{"compound": "Mg3BiSb5", "space_group": "I212121", "system": "temperature: 900, carriers: electrons, doping: 19", "method": "strained cells' stresses (r2SCAN+rVV10)", "longitudinal elastic constant supplied to AMSET [GPa]": 50}
{"compound": "MgSb2", "space_group": "I4122", "system": "temperature: 600, bands: hse06, carriers: electrons, doping: 19", "method": "strained cells' stresses (r2SCAN+rVV10)", "longitudinal elastic constant supplied to AMSET [GPa]": 53}
{"compound": "SnIn4Te4", "space_group": "I-4", "system": "temperature: 600, bands: hse06, carriers: electrons, doping: 19", "method": "strained cells' stresses (r2SCAN+rVV10)", "longitudinal elastic constant supplied to AMSET [GPa]": 47}
{"compound": "bismuth tellurium iodide", "space_group": "R-3m", "system": "temperature: 600, bands: hse06, carriers: electrons, doping: 19", "method": "strained cells' stresses (r2SCAN+rVV10)", "longitudinal elastic constant supplied to AMSET [GPa]": 34}
{"compound": "Sc2Lu2C3", "space_group": "I213", "system": "temperature: 600, carriers: holes, doping: 19", "method": "r²SCAN", "longitudinal elastic constant supplied to AMSET [GPa]": 162}
{"compound": "AlAg2BTe4", "space_group": "I-4", "system": "temperature: 900, bands: hse06, carriers: electrons, doping: 19", "method": "strained cells' stresses (r2SCAN)", "longitudinal elastic constant supplied to AMSET [GPa]": 81}